Task: estimate the r²SCAN result for CuPt2 (C2/m).
Answer: shear modulus 80 GPa and Young's modulus 217 GPa

Q: What does r2SCAN+rVV10 give for Zn2Ti4N (Fd-3m)?
A: The net magnetic moment is 0.00 μB/atom.